compound & space group & system & method & surface energy σ [J/m2] \\
\hline
C2SeSnV4 & P-6m2 & (11-20) surface, 7.7 Å film & DFT (r2SCAN) & 1.89 \\